Calculated properties

At the r²SCAN level, tetragonal Ni15RhZn4 (P4/mmm, #123) shows a Ni 3d partial density of states at the Fermi level per eV per Ni atom of 0.71, a Rh 4d partial density of states at the Fermi level per eV per Rh atom of 0.91 and a Zn 3d partial density of states at the Fermi level per eV per Zn atom of 0.019. According to r²SCAN, orthorhombic Ni6RuPt5 (Immm, #71) has a Ni 3d partial density of states at the Fermi level per eV per Ni atom of 1.40, a Ru 4d partial density of states at the Fermi level per eV per Ru atom of 0.77 and a Pt 5d partial density of states at the Fermi level per eV per Pt atom of 0.58. According to r²SCAN, Sc5AgIn4 (P4/mmm) has a Sc 3d partial density of states at the Fermi level per eV per Sc atom of 0.92, an Ag 4d partial density of states at the Fermi level per eV per Ag atom of 0.083, an In 5s partial density of states at the Fermi level per eV per In atom of 0.022 and an In 5p partial density of states at the Fermi level per eV per In atom of 0.18. According to r²SCAN, rhombohedral Sc4Ru3Sn (R-3m, #166) has a Sc 3d partial density of states at the Fermi level per eV per Sc atom of 0.43, a Ru 4d partial density of states at the Fermi level per eV per Ru atom of 0.30, a Sn 5s partial density of states at the Fermi level per eV per Sn atom of 0.027 and a Sn 5p partial density of states at the Fermi level per eV per Sn atom of 0.20.